Relaxed structures from a DFT study of the reaction Si2Cl6* → SiCl2SiCl3* + Cl* on Si-terminated C54-TiSi2(111) precovered with 13.2 F per nm²

They can include metastable forms and reference structures, such as a clean host or a free molecule. Learned potentials proposed many of the starting structures, and made any amorphous part.

A slab (F18Si48Ti24), relaxed in rev-vdW-DF2 with the first 30 atoms held:
90
Lattice="11.8869 0 0 -3.2621 11.4608 0 0 0 27.5" pbc="T T F"
Si 0.07 2.651 6
Si 6.014 2.651 6
Si 2.945 6.471 6
Si 8.889 6.471 6
Si -0.123 10.292 6
Si 5.82 10.292 6
Si 3.042 1.896 6.934
Si 8.986 1.896 6.934
Si -0.026 5.716 6.934
Si 5.917 5.716 6.934
Si 2.849 9.536 6.934
Si 8.792 9.536 6.934
Ti 5.072 0.384 7.256
Ti 11.016 0.384 7.256
Ti 2.004 4.204 7.256
Ti 7.947 4.204 7.256
Ti -1.065 8.024 7.256
Ti 4.879 8.024 7.256
Ti -0.968 3.448 8.19
Ti 4.975 3.448 8.19
Ti 1.907 7.269 8.19
Ti 7.85 7.269 8.19
Ti -1.162 11.089 8.19
Ti 4.782 11.089 8.19
Si 1.062 1.936 8.512
Si 7.005 1.936 8.512
Si 3.937 5.757 8.512
Si 9.88 5.757 8.512
Si 0.868 9.577 8.512
Si 6.812 9.577 8.512
Si 3.994 1.213 9.443
Si 9.952 1.179 9.412
Si 0.946 5.044 9.424
Si 6.838 5.007 9.438
Si -2.105 8.836 9.407
Si 3.774 8.87 9.399
Si 2.684 11.131 9.649
Si 2.922 3.467 9.699
Si 8.827 3.462 9.716
Si -0.155 7.253 9.693
Si 5.718 7.331 9.663
Si 8.661 11.06 9.705
Si -0.016 2.706 10.515
Si -0.238 10.342 10.591
Si 8.904 6.49 10.688
Si 2.925 6.552 10.69
Si 5.787 10.295 10.746
Si 5.907 2.649 10.853
Ti 7.955 1.136 10.98
Ti 1.955 1.157 11.019
Ti 1.757 8.843 10.977
Ti 7.796 8.781 10.959
Ti -1.036 4.943 11.081
Ti 4.867 4.965 11.068
Ti 4.881 0.299 11.92
Ti 1.864 4.257 11.869
Si 6.865 6.568 11.865
Ti -1.175 7.989 11.917
Si 3.72 10.364 11.949
Ti 10.933 0.279 11.953
Si 9.924 2.615 12.026
Ti 7.876 4.167 12.016
Si 0.906 6.542 12.036
Ti 4.763 8.019 12.043
Si -2.122 10.291 12.102
Si 3.805 2.682 12.237
Si 0.351 2.263 12.831
Si 0.487 9.5 13.209
F 7.368 5.822 13.335
Si 7.424 1.509 13.402
F 4.928 5.096 13.412
Si 7.398 9.105 13.431
F 4.109 9.745 13.467
Si -1.351 5.462 13.603
Si 3.302 5.476 13.614
F 3.65 7.141 13.646
F 0.433 11.159 13.608
F 7.001 10.737 13.748
F 5.922 0.918 13.846
F 7.154 3.147 13.77
F -1.8 7.1 13.761
F 4.04 2.645 13.866
F 1.093 3.286 13.916
F 6.014 8.34 13.976
F 9.363 4.713 14.436
F 0.99 8.97 14.641
F 8.293 1.102 14.682
F -0.171 5.474 14.697
F 8.342 8.864 14.701
F 3.06 5.228 15.166
